According to PBEsol+D3(BJ)+U, ZnHgS2 (space group P6_3mc, No. 186) has a calculated smallest direct gap of 0.384 eV.
At the DFT-PBE level, Ge2CO6 (space group C222) (at 5 GPa) shows a lattice constant a of 4.918 Å, a lattice constant b of 8.506 Å, a lattice constant c of 5.527 Å, a density of 3.638 g/cm³, a mean distance to the nearest neighbour of 1.541 Å and a shortest distance from C to its first shell of neighbours of 1.381 Å.
At the DFT-PBE level, Fe3GeS4O (space group P-6m2, No. 187) (-1.2% isotropic strain within the (0001) plane) shows a strain normal to the (0001) plane of 1.493 %.
At the SCAN level, V3Al3As8 (space group P-6, No. 174) shows a density of states within about 0.4 eV of the Fermi level of 0.379 states/eV per atom.
According to PET-OMAD-S (machine-learned potential), Al2PAs (space group P-4m2, No. 115) (remark: without LO-TO splitting) has a highest zone-center phonon of 436 cm⁻¹.
According to DFT-PBE, rocksalt ScN (space group Fm-3m, No. 225) (+1% isotropic strain within the (001) plane) has a calculated band gap of 0.00 eV. When unstrained ScN (Fm-3m) is measured, the band gap is 0.9 eV.
At the PET-OMat-S (machine-learned potential) level, Ga3N2As (space group P3m1) (-1% biaxial strain in the (0001) plane) shows a volume of 15.0 Å³ per atom.
At the PET-OMat-S (machine-learned potential) level, RuTiBa2O6 (space group P4/mmm, No. 123) (-2% isotropic strain within the (001) plane) shows a volume of 12.8 Å³ per atom.